{"formula": "Sn7Ge6Si3", "sg": "P3m1, #156", "case": "neutral tin-site vacancy (V_Sn) (site 7 of 7), simulation box of 48 atoms", "xc": "HISS", "density of states within about 0.4 eV of the Fermi level [states/eV per atom]": 0.127}
{"formula": "CdHg4Se3STe", "sg": "C2221", "xc": "DFT-r2SCAN", "calculated band gap [eV]": 0.00}
{"formula": "Ba3PbMg2F12", "sg": "Amm2", "xc": "DFT-r2SCAN", "volume [Å³ per atom]": 14.5}
{"formula": "W2Rh3Zn", "sg": "P4/mmm", "case": "neutral Zn-on-Rh antisite (next to 4 Rh, 4 W and 4 Zn), 24-atom cell, from the pure elements", "xc": "PET-OMat-S (machine-learned potential)", "defect formation energy [eV]": 0.86}
{"formula": "pyrochlore V2Y2O7", "case": "palladium-on-vanadium substitution (Pd_V), 1 of 8 replaced", "xc": "optB88-vdW", "density of states within about 0.4 eV of the Fermi level [states/eV per atom]": 0.410, "spin polarisation near the Fermi level [%]": 84.24, "net spin moment of the cell [μB]": 6.919, "largest spin moment on one atom [μB]": 0.976}
{"formula": "Ga3Cu3Se2Te4", "sg": "Cc, #9", "case": "neutral tellurium-site vacancy (V_Te) (site 4 of 4), simulation box of 24 atoms", "xc": "DFT-r2SCAN", "mean outward shift of the defect site's first shell of neighbours [Å]": -0.002, "largest shift of a host atom [Å]": 0.694}
{"formula": "B2 CuPd", "sg": "Pm-3m, #221", "case": "platinum-on-copper substitution (Pt_Cu), 12.5% Pt doping", "xc": "DFT-HSE06", "density of states within about 0.4 eV of the Fermi level [states/eV per atom]": 0.438}
{"formula": "GaCoMo", "sg": "I4mm, #107", "xc": "DFT-PBEsol", "calculated band gap [eV]": 0.00}
{"formula": "Zn3Hf3N", "sg": "Fd-3m, #227", "case": "silver-on-zinc substitution (Ag_Zn) (6-fold site), 1 of 12 replaced", "xc": "r2SCAN+D3(BJ)", "remark": "doubtful: it includes the strain energy of another functional's geometry", "substitution energy [eV]": 0.46}
{"formula": "Hg2CdSeO6", "sg": "P-1, #2", "case": "nitrogen-on-oxygen substitution (N_O) (site 1 of 6), 1 of 24 replaced", "xc": "r2SCAN+D3(BJ)-ATM", "net spin moment of the cell [μB]": 1, "largest spin moment on one atom [μB]": 0.626}
{"formula": "AlAcS3", "sg": "C2/m, #12", "case": "arsenic-on-sulfur substitution (As_S) (next to 2 Al), 1 of 18 replaced", "xc": "DFT-PBEsol", "substitution energy [eV]": 2.83}
{"formula": "Zn5Hf4Ca", "sg": "P4/mmm, #123", "xc": "DFT-r2SCAN", "energy of formation [eV per atom]": -0.21}
{"formula": "Cd4SSe2Te", "sg": "I-42m, #121", "case": "(100) face, d_slab = 6.1 Å", "xc": "DFT-HSE06", "mean distance to the nearest neighbour [Å]": 2.651, "distance between the film's outermost nuclei [Å]": 4.524, "shortest distance between two atoms [Å]": 2.591}
{"formula": "InAlSc4Si4", "sg": "P4/m, #83", "xc": "DFT-PBEsol", "longitudinal speed of sound in a polycrystal [km/s]": 6.900, "transverse speed of sound in a polycrystal [km/s]": 4.110, "elastic Debye temperature [K]": 520.9}
{"formula": "Y6MnAs2", "sg": "P-62m", "xc": "MACE-MPA-0 (machine-learned potential)", "shear modulus (Hill average) [GPa]": 32.18, "Young's modulus (Hill average) [GPa]": 81.52, "elastic constant C11 [GPa]": 104.5, "elastic constant C12 [GPa]": 48.60, "elastic constant C13 [GPa]": 36.71, "elastic constant C33 [GPa]": 79.24}
{"formula": "HfMnAs2O8", "sg": "I-4m2, #119", "case": "neutral antisite manganese on the arsenic sublattice (Mn_As) (site 2 of 2), 36 atoms per supercell, pure elements as reference", "xc": "r2SCAN+rVV10", "remark": "not the ground state", "defect formation energy [eV]": -0.48}
{"formula": "Cr2ZnGeO6", "sg": "R3, #146", "xc": "DFT-HSE06", "calculated widest gap near the Fermi level [eV]": 4.313, "calculated gap between filled and empty levels [eV]": 4.313, "largest spin moment on one atom [μB]": 2.645}
{"formula": "SnPd4Ba2Sb3", "sg": "C222, #21", "case": "platinum-on-palladium substitution (Pt_Pd) (site 2 of 3), 1 of 12 replaced", "xc": "DFT-HSE06", "density of states within about 0.4 eV of the Fermi level [states/eV per atom]": 0.422}
{"formula": "Cd2Pb4Se5Te", "sg": "P-3m1, #164", "xc": "optB88-vdW", "lowest optical phonon at the zone centre (negative if imaginary) [cm⁻¹]": 23.32}
{"formula": "C54 titanium disilicide", "case": "indium-on-titanium substitution (In_Ti), 1 of 12 replaced", "xc": "DFT-r2SCAN", "lattice constant a [Å]": 4.780, "lattice constant b [Å]": 8.318, "lattice constant c [Å]": 8.615, "mean distance from the doped site to its 10 nearest neighbours [Å]": 2.852, "change in volume per atom [%]": 2.274}
{"formula": "PdSeO3 (palladium(II) selenite)", "case": "hydrogen-on-oxygen substitution (H_O) (3-fold site) in a sheet, 1 of 18 replaced", "xc": "DFT-r2SCAN", "substitution energy [eV]": 2.30}
{"formula": "kesterite copper zinc tin selenide", "case": "sulfur-on-selenium substitution (S_Se), 1 of 20 replaced", "xc": "MACE-MPA-0 (machine-learned potential)", "substitution energy [eV]": -0.09}
{"formula": "Mo9Ta2", "sg": "P-1, #2", "xc": "HISS+SOC", "density of states within about 0.4 eV of the Fermi level [states/eV per atom]": 0.343}
{"formula": "Nb3N", "sg": "Pnma, #62", "xc": "DFT-PBEsol", "calculated band gap [eV]": 0.00}